Calculated properties

compound, space group, method, result
Li2NiGeO4, Pmn21, r2SCAN+U, volume 11 Å³ per atom
Ba4Fe4O11, No. 65, r2SCAN+U, density 6.22 g/cm³
MnP2O6, No. 15, r2SCAN+U, volume 12 Å³ per atom
NaFe2F6, C2/m, PBE, volume 14 Å³ per atom
Na2LaBiS4, I-4m2, HSE06, theoretical least direct gap 1.43 eV
CoAuSb2, No. 164, r2SCAN, volume 20 Å³ per atom
CaFeO(AsO4), C2/c, r2SCAN+U, net magnetic moment 0.0 μB per atom
Th2Ru3Os2B4, No. 69, r2SCAN, density 12.62 g/cm³; energy above competing phases 31 meV/atom; cohesive energy 7.06 eV/atom; states at Fermi level 0.50 per eV per atom
CaAu2Ge2, No. 139, PBE, theoretical band gap 0.0 eV
SrIF, R-3m, rev-vdW-DF2, net magnetic moment 0.0 μB per atom
V5Re2B8, No. 71, PBE, net magnetic moment 0.0 μB per atom
BeTh3O7, No. 20, r2SCAN, volume 13 Å³ per atom